Calculations on a neutral vacant In site (Va_In) (site 2 of 2) in AgCuIn4 in Cccm, No. 66 (36-atom simulation cell) with DFT-HSE06 yield a density of states within about 0.4 eV of the Fermi level of 0.308 states/eV per atom. With r²SCAN-L, we obtain for As substituting for Sb in YGa2Sb in P4/mmm (1 in 8) a density of states within about 0.4 eV of the Fermi level of 0.377 states/eV per atom.